Computed values

When a Ga atom (bonded to 4 O; 3.74 Å from the defect) (the higher in coupling of 2 such) at an O vacancy (charge 0; the missing O was bonded to 3 Ga; nearest metals Ga at 1.4 Å, Ga at 1.7 Å, Ga at 2.1 Å, Ga at 3.5 Å and Ga at 3.5 Å) in non-crystalline In–Ga–Zn oxide with [In]:[Ga]:[Zn] = 1:3:2 is calculated with DFT (r2SCAN) (remark: such values missed their lab check; a learned potential made the glass), the ⁷¹Ga quadrupolar coupling constant C_Q is 15.2 MHz and the quadrupolar asymmetry parameter ηQ is 0.36. When the reaction AlH(CH3)2I* + TiI3* → Al(CH3)2I* + TiHI3* on the Al-terminated Al3Ti(110) surface is calculated with RPBE//rev-vdW-DF2 (remark: a bond is so stretched that an adsorbate may be little more than its pieces; the saddle is only one stage's, and another may be higher; the barrier may be far too high, as the path may not begin at the reactant's lowest pose; DFT didn't follow the whole path), the activation barrier with respect to the separately adsorbed reactants is 0.46 eV.